Task: estimate the LAK on r2SCAN geometries result for an In atom (bonded to 6 O; 3.82 Å from the defect) at interstitial H (charge -1; as H on metal; nearest metals Ga at 1.8 Å, In at 1.8 Å, Zn at 2.9 Å, In at 3.0 Å and In at 3.3 Å) in amorphous In-Ga-Zn-O (In:Ga:Zn = 3:1:2) (remark: such values missed their lab check, which had only other elements; a learned potential made the glass; usually not the lowest form at this charge).
Answer: ¹¹⁵In NMR quadrupolar coupling parameter C_Q 179 MHz

Q: What does ωB97X-D3(BJ) give for gaseous SnMeBr2⁺ (singlet, cation of: dibromo(methyl)tin)?
A: The distance between Sn and C is 2.099 angstrom, the distance between the central Sn atom and a coordinating Br atom is 2.369 angstrom, the Br–Sn–Br interatomic angle is 114 ° and the Br–Sn–C angle is 123 °.

Q: What does RPA@PBEsol//r2SCAN+rVV10 give for the reaction O(surface) + 2 HCl(g) → 2 Cl(surface) + H2O(g) on Cl-substituted α-quartz SiO2(0001) (3.5 O nm⁻² removed from the clean siloxane surface, 2 Cl added per O removed) (surface area of 1.44 nm² per cell) (remark: not checked against measurements; a rebuilt layer, which a real surface needn't reach)?
A: The average reaction energy from zero to this coverage is 0.26 eV.

Task: estimate the r2SCAN+rVV10 result for the reaction C2H5* → H* + C2H4(g) (β-hydride elimination; the group's β H atom goes to a surface P atom that is bonded to its site) at the two atoms of one dimer (In-C2H5 and bare P) on otherwise clean InP(001)-2×4 with mixed dimers (2.77 nm² cell).
Answer: d(H–P) at the TS (bond formed) 1.54 angstrom, d(C–H) at the TS (bond cleaved) 1.63 angstrom, transition-state interatomic distance of the In–C bond broken in the reaction, smaller of two values 2.32 angstrom, R(In-C) in the transition-state geometry, longer of the two bonds broken 3.13 angstrom and lower limit of the transition-state imaginary frequency 750 1/cm

Task: estimate the HSE06+rVV10 on r2SCAN+rVV10 geometries result for one Mo atom on free-standing monolayer 1H-MoS2 with a vacancy of one Mo and all its six S neighbours (remark: not checked against measurements; the empty opening is metastable; leaving the opening costs more).
Answer: energy barrier for passing through the monolayer from the landing site 0.31 eV

Task: estimate the ωB97M-V//PBE0-D3(BJ) result for the gas-phase reaction Cu(iPr-amd)2 + H2O → Cu(OH)(iPr-amd) + HiPr-amd (iPr-amd: N,N'-diisopropylacetamidinato) (remark: not checked against measurements).
Answer: reaction enthalpy at 298 K 45.1 kJ/mol, Gibbs free energy of reaction at 298 K and 1 bar 22 kJ/mol, Gibbs free energy of reaction at 500 K and 1 bar 5 kJ/mol and Gibbs free energy of reaction at 700 K and 1 bar -11 kJ/mol

Task: estimate the r2SCAN+rVV10 + transition-state theory with a kT/h prefactor result for a regular Si-Si bond near the interface of SiO2 on Si0.5Ge0.5(001) strained to Si (1.6 Å into the Si0.5Ge0.5 from interface 1, total charge 0, reaction: Si-Si + HF → Si-F + H-Si) (remark: one path at one site in one model; not checked against measurements).
Answer: order of magnitude, log10(k/s⁻¹), of the forward rate with zero-point vibrational energy correction at 125 °C -9.1 and order of magnitude, log10(k/s⁻¹), of the forward rate with zero-point vibrational energy correction at 400 °C 0.1

Task: estimate the r2SCAN ΔSCF on r2SCAN+rVV10 geometries result for a Cl atom (bonded to Al) of intact adsorbed AlCl3 on pristine am-InGaZnO4 surface (0.86 nm⁻² coverage) (remark: not checked against measurements; one small patch, and a learned potential made the glass).
Answer: Cl 2p3/2 binding energy shift relative to Cl bonded to Al in gas-phase AlCl3 -2.13 eV, Cl 2p3/2 CLS in the initial-state approximation, relative to Cl bonded to Al in isolated AlCl3 molecules -0.81 eV and Cl 2p3/2 BE shift due to final-state effects, referenced to Cl bound to Al in AlCl3 vapor -1.32 eV

Task: estimate the PBE0-D3(BJ)/SMD//B3LYP-D4 result for the aqueous cleavage of the Si-Ge bond of Si(GeH3)F2-GeH3 (a cluster model of SiGe) by HF2⁻ (3 further explicit waters, etchant at 1 mol/L, associative path) (remark: this method missed its lab check; in ωB97M-V/SMD it lies below a neighboring minimum, so is no barrier from that side).
Answer: activation free energy from the separated reactants to the first transition state (Si–F bond formation) at 25 °C 27.0 kJ/mol

Task: estimate the DFT (r2SCAN) result for the bcc Mo(110) / 3.6 H atoms per nm² / bcc Mo(110) junction (listed from the bottom up, close-packed rows parallel) (remark: an idealized interface).
Answer: ⟨q_Bader⟩ of interlayer H -0.56 e and closest H-Mo approach 1.84 angstrom

Q: What does RPBE//rev-vdW-DF2 give for the net ALD reaction Ru(CO)5(g) + 6 Al(C2H5)3(g) → RuAl6(s) + 5 CO(g) + 9 C2H6(g) + 9 C2H4(g) (remark: this method missed its lab check, putting depositions too far uphill)?
A: The reaction energy without zero-point or thermal corrections is 0.45 eV, the reaction free energy at 200 °C with each gas at 1 bar is -9.77 eV, the reaction free energy at 300 °C with each gas at 1 bar is -11.76 eV and the reaction free energy at 400 °C with each gas at 1 bar is -13.68 eV.

Q: What does ωB97X-D3(BJ) give for the vapor-phase ligand metathesis of SiH3N(CH3)2 with SiH2Cl2 giving SiH3Cl and SiH2ClN(CH3)2?
A: The length of the reacting Si–N bond in the first reactant is 1.72 angstrom, the Si-N Mayer BO (reacting bond, reactant 1) is 1.11, the Hirshfeld partial charge on the Si atom of the first reactant is 0.34 e, the Si–Cl interatomic distance for the bond undergoing reaction in the second reactant is 2.04 angstrom, the second-reactant Mayer bond order for the Si–Cl bond that undergoes reaction is 1.18 and the Hirshfeld charge of the silicon atom in the second reactant is 0.35 e.

Q: What does DFT (PBEsol) give for a Pt_{Ni} center in B2 nickel monoaluminide (space group Pm-3m, no. 221) (remark: not checked against measurements)?
A: The formation energy relative to the unstrained crystal at -1.5% hydrostatic volume strain is 96 meV, the formation energy relative to the unstrained crystal at +1.5% hydrostatic volume strain is -90 meV, the strain-induced change in formation energy, (001) biaxial strain of -2% is 93 meV, the strain-induced change in formation energy, (001) biaxial strain of +2% is -78 meV, the formation energy change ΔE_form (uniaxial stress ∥ [100], -1% strain) is 14 meV and the formation energy change ΔE_form (uniaxial stress ∥ [100], +1% strain) is -12 meV.

Task: estimate the ωB97M-V//ωB97X-D3(BJ) result for F⁻ formation from gas-phase SF6⁻ by neutral loss of SF5 (remark: not checked against measurements; unsure, as CCSD(T) disagrees; may be wrong, to judge by measurements).
Answer: 0 K dissociation energy 2.48 eV

Q: What does r2SCAN+rVV10 give for iodine atom replacing sulfur in a free-standing 1T-SnS2 monolayer?
A: The favored charge state with the Fermi energy at the gap centre is 1 e.

Q: What does RPBE give for Cu_Co at the prismatic ⟨a⟩ edge dislocation in cobalt metal (Co) (space group P6_3/mmc, no. 194) (b = 1/3⟨11-20⟩, line direction [0001], slip plane (1-100), one defect per 8.2 Å of dislocation line)?
A: The bulk value of the shortest Cu bond length is 2.52 angstrom, the Löwdin partial charge of Cu in bulk material is 0.40 e and the local magnetic moment of Cu in the bulk host (Hirshfeld partitioning) is 0.11 μB.